MnFe4Ni5 (space group P4/m)
functional: r2SCAN meta-GGA
total magnetic moment per atom: 1.9 μB per atom

TaCo₄Ga₃ (space group I4/mmm, no. 139), (100) slab, 10.2 Å thick film
functional: HSE06 hybrid DFT
total magnetic moment per atom: 0.5 μB per atom

Fe₃Pt₂Pd, slab model of the (101) surface, ~10 Å slab cut parallel to the {301} planes of the tetragonal parent structure
functional: HSE06 hybrid DFT
total magnetic moment per atom: 1.8 μB per atom

MnGaB (space group Cmmm, no. 65), (100) slab, 8.4 Å thick film
functional: HISS
total magnetic moment per atom: 0.9 μB per atom

TaCoNi₂, slab model of the (100) surface, ~7 Å thick, outermost Co replaced by Fe
functional: HSE06 hybrid DFT
total magnetic moment per atom: 0.5 μB per atom

LiVTiSe₄ (space group Cm, no. 8), (010) slab, 6.9 Å thick film
functional: HISS
total magnetic moment per atom: 0.3 μB per atom

CoPdSi (space group P4/nmm, no. 129), (100) slab, 3.5 Å thick film
functional: r2SCAN+rVV10
total magnetic moment per atom: 0.5 μB per atom

Gd₂CuO₄ (gadolinium cuprate) (space group I4/mmm, no. 139)
functional: r2SCAN meta-GGA
total magnetic moment per atom: 2.0 μB per atom

CrOCl (space group Pmmn), sheet, 1 layer
functional: r2SCAN meta-GGA
total magnetic moment per atom: 1.0 μB per atom

RuIr₃Co, slab model of the (001) surface, roughly 10 angstroms thick, using the ordered phase's crystallographic axes, outermost iridium atoms replaced by nickel
functional: r2SCAN meta-GGA
total magnetic moment per atom: 0.7 μB per atom

La6AlCrO2 (space group Fm-3m)
functional: HSE06 hybrid DFT
total magnetic moment per atom: 0.4 μB per atom

Ru₂CoCu (space group P6̄m2, no. 187)
functional: DFT-LDA
remark: doubtful
total magnetic moment per atom: 0.2 μB per atom

Heusler Co₂MnGa (space group Fm3̄m, no. 225), (110) slab, 4.0 Å thick film
functional: vdW-DF-cx
total magnetic moment per atom: 1.3 μB per atom

FeCo₄Ni₂ (space group Cm, no. 8)
functional: MGGAC
total magnetic moment per atom: 1.6 μB per atom

Mg₂V₃O₈ (space group C2/m, no. 12), (100) slab, 4.9 Å thick film
functional: HISS
total magnetic moment per atom: 0.2 μB per atom

Co₃Ni (space group P6₃/mmc, no. 194)
functional: HSE06 hybrid DFT
remark: doubtful: the cells may be in different spin or electronic states, so their differences needn't come from the stated change
total magnetic moment per atom: 1.5 μB per atom

CoNi₄Cu₅ (space group C2/m, no. 12), (100) slab, 12.4 Å thick film
functional: HSE06 hybrid DFT
total magnetic moment per atom: 0.5 μB per atom

YMn₆Ge₆ (space group P6/mmm, no. 191)
functional: PBEsol+SOC
total magnetic moment per atom: 0.9 μB per atom

Co₂PtNi (space group I4/mmm, no. 139), (100) slab, 3.6 Å thick film
functional: HSE06 hybrid DFT
remark: doubtful: the cells may be in different spin or electronic states, so their differences needn't come from the stated change
total magnetic moment per atom: 1.4 μB per atom

Rh₈Co (space group I4/mmm, no. 139), (001) slab, 7.5 Å thick film
functional: HISS
remark: not the ground state
total magnetic moment per atom: 1.6 μB per atom

HfMnO₄ (space group P2/c, no. 13)
functional: r2SCAN+rVV10
remark: not the ground state
total magnetic moment per atom: 0.5 μB per atom

Fe₁₃Sn₂Ge (space group P4/mmm, no. 123)
functional: r2SCAN meta-GGA
total magnetic moment per atom: 2.1 μB per atom

BaMn₂Ge₂ (space group I4/mmm, no. 139), (100) slab, 6.0 Å thick film
functional: SOGGA
total magnetic moment per atom: 0.9 μB per atom

NiAgCu₅ (space group R3m, no. 160), (112̄0) slab, 3.9 Å thick film
functional: DFT (PBEsol)
total magnetic moment per atom: 0.1 μB per atom